crystal; case; experiment; functional; result
B27 titanium monosilicide; Bi_{Si} defect, 25% Bi doping; -; LAK; electronic density of states near the Fermi level (within about 0.4 eV) 0.471 states/eV per atom
rutile vanadium dioxide; (001) slab, 8.2 Å thick layer; VO2 (P21/c): work function 4.81 eV; LDA; workfunction 5.02 eV